DFT results

| Formula | System | Theory | Remark | Desorption energy (E$_{des}$) of the etch product [eV] |
|---|---|---|---|---|
| HfO$_{2}$($\bar{1}$11) (monoclinic, chlorinated surface, 9.2 Cl/nm²) | reaction Hf(SCH3)* + 3 Cl* → Hf vacancy + HfCl3(SCH3)(g) at a top Hf atom (originally bonded to 4 O and 3 Cl), simulation cell with a 1.31 nm² cross-section parallel to the surface | r2SCAN+rVV10 | not checked against measurements; includes the strain of a crowded layer; may include a rearrangement of the surface | 2.07 |
| bare α-Al2O3(0001) | reaction AlCl3(TMEDA)* + 3 H* (on O) → Al vacancy holding 3 H + AlCl3(TMEDA)(g) (TMEDA = tetramethylethylenediamine) at a top Al atom (originally bonded to 3 O), 1.37 nm² cell | rev-vdW-DF2//r2SCAN+rVV10 | not checked against measurements; a state may be metastable | 2.10 |
| β-phase ZrF$_{4}$($\bar{1}$11) | reaction Zr(py)2* + 4 F* → Zr vacancy + ZrF4(py)2(g) (py = pyridine) at a top Zr atom (originally bonded to 6 F), simulation cell with a 1.80 nm² cross-section parallel to the surface | ωB97M-V//r2SCAN+rVV10 | not checked against measurements; a state may be metastable | 3.00 |